Calculated properties

Compound & Functional & Remark & φBn [eV] & φBp [eV] \\
\hline
Pt(100) contact to TlAlF4(001) & r²SCAN+rVV10 with HSE06 band edges & this method failed a lab check: a barrier's change between two metals on one substrate & 2.91 & 2.35 \\
NiMnSb(110) contact to SiB3(110) & r²SCAN+rVV10 with HSE06 band edges & this method failed a lab check: a barrier's change between two metals on one substrate & 1.02 & 1.17 \\
TiC/Si(111) interface & r²SCAN with HSE06 band edges & this method failed a lab check: a barrier's change between two nitrides or other such compounds on Si or Ge & 0.442 & 0.677 \\
CuS(0001) contact to Zn2V2O7(021) & r²SCAN+rVV10 with HSE06 band edges & this method failed a lab check: a barrier's change between two metals on one substrate & 0.385 & 3.07 \\
Ni2Si on AlAs(110) & r²SCAN with HSE06 band edges & this method failed a lab check: a barrier's change between two contacts on one III–V crystal; this method failed a lab check: a barrier's change between two nitrides or other such compounds on Si or Ge & 0.811 & 1.18 \\
ZrN/CdTe(001) interface & r²SCAN with HSE06 band edges & this method failed a lab check: a barrier's change between two contacts on one III–V crystal; this method failed a lab check: a barrier's change between two nitrides or other such compounds on Si or Ge & 0.859 & 0.384 \\
P21/c MoO2(10-1) on P63/mmc BN(0001) & r²SCAN+rVV10 with HSE06 band edges & this method failed a lab check: a barrier's change between two metals on one substrate & 3.58 & 1.94 \\
Sb(01-12)/1L ZrS3 junction & r²SCAN+rVV10 with HSE06 band edges & this method failed a lab check: a barrier's change between two contacts, against spectra & 0.121 & 1.90 \\